Compound; Case; Functional; Remark; Shortest Pd–Pd bond length [Å]; max. Pd-Pd bond distance [Å]; Length of the Pd-Ga bond to the adsorbed species [Å]
adsorbate-free Pd(111); "surface Pd atom (bonded to 9 Pd, and to Ga of the adsorbate; level with the adsorbate-free surface's top heavy atom; one of 3 alike) beside reacted GaEt3 (split into C2H5Ga (on Pd) and 2 × C2H5 (on Pd)), adsorbed at an areal density of 0.95/nm²"; r2SCAN+rVV10; other products may be lower; 2.72; 2.82; 2.42